First-principles data

compound & space group & system & functional & calculated minimum direct band gap [eV] \\
\hline
(100)-oriented ordered Zr$_{0.25}$Hf$_{0.75}$O$_2$ surface & Cmmm & film thickness 6.8 Å & r2SCAN+D3(BJ)-ATM & 4.561 \\